| formula | symmetry | system | method | remark | result |
|---|---|---|---|---|---|
| YSc₃B₈ | P6/mmm | neutral V_Sc, 24-atom host supercell | LDA | - | density of states within about 0.4 eV of the Fermi level 0.289 states/eV per atom |
| ordered Ta₀.₇₅Nb₀.₂₅P | C2 | - | SCAN | doubtful: so small a gap may close between the k-points | computed band gap 0.02 eV |
| BiSbTe3 | P2/m | - | PBE+D3 | doubtful: the gap is so narrow that the bands may be crossed or inverted | computed band gap 0.07 eV |
| Ni₂TlS₂ | - | (101) thin film, thickness: approx. 7 Å | LDA | - | density of states within about 0.2 eV of the Fermi level 0.958 states/eV per atom |
| MnS | R-3m | - | TPSS | - | computed widest gap near the Fermi level 0.711 eV; computed gap between filled and empty levels 0.711 eV |
| CuSn₄ | - | (110) thin film, ≈8 Å thick, Sn → Al substitution at the outermost Sn sites | PBEsol | doubtful | density of states within about 0.2 eV of the Fermi level 0.359 states/eV per atom |
| ordered In₀.₂₅Ga₀.₅Al₀.₂₅As | P-4m2 | Ti_In, 1-in-4 replacement | r2SCAN | - | lattice constant a 4.057 Å; lattice constant c 11.64 Å; mean distance from the doped site to its 4 nearest neighbours 2.525 Å; change in volume per atom -0.777 % |
| ordered Ta₀.₅Nb₀.₅Co₃ | Fm-3m | neutral Ta_Co, 32-atom host supercell | PBEsol | - | density of states within about 0.4 eV of the Fermi level 0.997 states/eV per atom |
| CdI2-type FeI₂ | - | neutral Hᵢ, supercell of 27 atoms, under iron-rich conditions | LDA | doubtful: it includes the strain energy of another functional's geometry | defect formation energy 0.34 eV |
| LiAg3O2 | Ibam | neutral Li vacancy, 24-atom cell | PBE | doubtful | net spin moment of the cell 0.158 μB; largest spin moment on one atom 0.011 μB |
| GaAlS₃ | R3c | - | PBEsol | - | mean electronic relative permittivity 8.928; long-wavelength refractive index (mean over directions) 2.988 |
| ordered Si₀.₅Ge₀.₅ | Cm | neutral V_Ge (site 2 of 6), 36-atom host supercell | LDA | - | mean outward shift of the defect site's first shell of neighbours -0.313 Å; largest shift of a host atom 0.401 Å |